Crystal, Symmetry, Case, Theory, Remark, Result, observed
CaZnAl, Imma, -, r²SCAN, -, density of states within about 0.2 eV of the Fermi energy 0.390 states/eV per atom; ħω_p (directional average) 5.280 eV; orientationally averaged ρλ figure of merit 13.68 10⁻¹⁶ Ω m², -
InGaP2, P3m1, -0.75% uniaxial strain along [1-100], LDA, -, theoretical direct band gap 0.614 eV, "unstrained Ga0.5In0.5P (alloy, F-43m): band gap = 1.9 eV (298 K, direct, disordered, lattice-matched to GaAs, spectroscopic ellipsometry)"
ScSbSe, P4/nmm, -, SevenNet-0 (machine-learned potential), -, enthalpy of formation -1.13 eV/atom, -
ZnAu3, Pm-3m, -, PBEsol, -, bulk modulus B0 159 GPa, -
Zn5CdS2Se4, P1, -, MACE-MPA-0 (machine-learned potential), without LO-TO splitting, top zone-centre optical mode 284 cm⁻¹, -
NbMoPt6, P-6m2, -, PET-OMat-S (machine-learned potential), -, average volume per atom 15.7 Å³/atom, -
Mo3IrPt2, P4/mmm, -, r²SCAN, -, density of states within about 0.2 eV of the Fermi energy 0.720 states/eV per atom; ħω_p (directional average) 5.969 eV; free-carrier plasma energy in the ab plane 6.656 eV; c-axis Drude plasma frequency 4.278 eV; orientationally averaged ρλ figure of merit 8.924 10⁻¹⁶ Ω m²; resistivity–mean free path product in the basal plane 6.989 10⁻¹⁶ Ω m², -
Ca2MgSe3, P-3m1, -, r²SCAN, -, enthalpy of formation -2.01 eV/atom, -
Zr2Ti3Al, R-3m, -, r²SCAN, -, enthalpy of formation -0.09 eV/atom, -
BaSn2O3, C2/c, -, PBEsol, -, average volume per atom 20.3 Å³/atom, -
Cd4Se3S, P-43m, -, PBEsol, -, directionally averaged lattice thermal conductivity κL at 300 K 8.521 W m-1 K-1; average lattice thermal conductivity of the isotopically pure crystal at 300 K 8.801 W m-1 K-1, -
SrCa2NP, P4/mmm, -, HSE06, -, enthalpy of formation -0.98 eV/atom, -